Simulation summary

substitutional Ru on the Al site at the Σ7(321)[-111] symmetric tilt grain boundary in CsCl-type NiAl, solute coverage of 1.09 nm⁻² by r2SCAN meta-GGA => minimum Ru-Ni distance 2.53 Å, minimum Ru-Al distance 2.56 Å, Bader charge on the ruthenium solute -0.85 e, normal expansion relative to the clean grain boundary 0.01 Å